Simulation summary

r2SCAN meta-GGA run on a-InGaZnO4, In atom (bonded to 5 O; 3.19 Å from the defect) at an O vacancy holding one H (charge +1; as H on metal; the missing O was bonded to 1 In, 1 Ga and 1 Zn; nearest metals Zn at 2.0 Å, Ga at 2.0 Å, In at 2.5 Å, Ga at 2.7 Å and Ga at 3.1 Å) (remark: such values missed their lab check, which had only other elements; a learned potential made the glass) finished: C_Q (e²qQ/h) of ¹¹⁵In = -217 MHz, η (EFG) = 0.74